DFT results

Calculations on Ca2PdO4 in Pbam with DFT (r2SCAN) yield an isochoric specific heat at 298 K of 0.544 J/(g K).
Calculations on monoclinic Na₃AlF₆ with DFT (r2SCAN) yield an isochoric specific heat at 298 K of 0.988 J/(g K).
Calculations on tetragonal CO₂ in P4₂/mnm with r2SCAN+rVV10 yield an isochoric specific heat at 298 K of 1.11 J/(g K).
With DFT (r2SCAN), we obtain for tetragonal Cu₂InBSe₄ in I4̄ an isochoric specific heat at 298 K of 0.319 J/(g K).
With r2SCAN+rVV10, we obtain for monoclinic C₄H₄BrCsN₂O₃ in P2₁/c an isochoric specific heat at 298 K of 0.530 J/(g K).
Calculations on TmCoO3 in Pnma with r2SCAN+U yield an isochoric specific heat at 298 K of 0.333 J/(g K).
With r2SCAN+rVV10, we obtain for rhombohedral YAuTe₂ in R3m an isochoric specific heat at 298 K of 0.180 J/(g K).
With DFT (r2SCAN), we obtain for tetragonal AgMn₂InS₄ in I4̄2m an isochoric specific heat at 298 K of 0.397 J/(g K).